Calculated properties

O3 adsorbed on Ru(10-15) precovered with 2.2 tmm per nm², 1.35 nm² cell, tmm: trimethylenemethane; RPBE//rev-vdW-DF2 (remark: the same calculation in rev-vdW-DF2 missed its lab check on clean surfaces; an adsorbed state may be short-lived; it may split as it lands; the layer has a lower arrangement that the search missed; the search may have missed a lower arrangement of the layer); energy of adsorption (negative = exothermic) -3.64 eV
CH3CH2I adsorbed on Mo(110) precovered with 1.1 PhMe per nm², 1.75 nm² cell; optB88-vdW//rev-vdW-DF2 (remark: the same calculation in rev-vdW-DF2 missed its lab check on clean surfaces); energy of adsorption (negative = exothermic) -1.33 eV